Calculated properties

HSE06 gives CaAgCu2F8 (I-4) a computed band gap of 2.16 eV.